Task: estimate the GGA-PBEsol result for InGaScAlO$_{6}$ in No. 8.
Answer: average electronic part of the relative permittivity 3.963 and zero-frequency electronic refractive index (directional average) 1.991